Computed values

[PBEsol+DMFT] S4V5 (I4/m, #87), -1.2% (100) biaxial strain: max. long-lived d moment (PM state) = 0.237 Bohr magnetons, highest instantaneous on-site magnetic moment of the d electrons = 1.849 Bohr magnetons, quasiparticle mass enhancement = 1.302
[PBEsol+DMFT] GaMgNiO4 (Imma, #74), +1% (100) biaxial strain: max. long-lived d moment (PM state) = 0.958 Bohr magnetons, highest instantaneous on-site magnetic moment of the d electrons = 1.374 Bohr magnetons, quasiparticle mass enhancement = 3.925
[PBEsol+DMFT] CoFeNiV (Pmmm, #47): max. long-lived d moment (PM state) = 0.785 Bohr magnetons, highest instantaneous on-site magnetic moment of the d electrons = 1.923 Bohr magnetons, quasiparticle mass enhancement = 1.794
[PBEsol+DMFT] BiGaNb6 (Pm-3, #200): max. long-lived d moment (PM state) = 0.158 Bohr magnetons, highest instantaneous on-site magnetic moment of the d electrons = 1.742 Bohr magnetons, quasiparticle mass enhancement = 1.129
[PBEsol+DMFT] Co3Ni4RuSi4 (Cc, #9): max. long-lived d moment (PM state) = 0.343 Bohr magnetons, highest instantaneous on-site magnetic moment of the d electrons = 1.430 Bohr magnetons, quasiparticle mass enhancement = 1.466
[PBEsol+DMFT] AuCo2CuPt4 (P4mm, #99), -3% (110) biaxial strain: max. long-lived d moment (PM state) = 1.359 Bohr magnetons, highest instantaneous on-site magnetic moment of the d electrons = 1.813 Bohr magnetons, quasiparticle mass enhancement = 2.485
[PBEsol+DMFT] Ge2LaNi2 (I4/mmm, #139): max. long-lived d moment (PM state) = 0.099 Bohr magnetons, highest instantaneous on-site magnetic moment of the d electrons = 0.997 Bohr magnetons, quasiparticle mass enhancement = 1.250
[PBEsol+DMFT] PdV2S2Se4 (C2/m): max. long-lived d moment (PM state) = 0.110 Bohr magnetons, highest instantaneous on-site magnetic moment of the d electrons = 1.782 Bohr magnetons, quasiparticle mass enhancement = 1.134